crystal  symmetry  system  method  result
Pb₇S₆Te  #166  -  PET-MAD-S 1.6 (machine-learned potential)  E_f -0.67 eV/atom
K2CaI4  I4/mmm  -  DFT (LDA)  lowest zone-centre optic mode frequency (negative when imaginary) -35.01 cm⁻¹
RbLiPtF₆  #162  -  PET-MAD-S 1.6 (machine-learned potential)  E_f -1.74 eV/atom
ZrPtSi  Pnma  +2% uniaxial strain along [001], other dimensions held  hybrid DFT (HSE06)  calculated electronic band gap 0.00 eV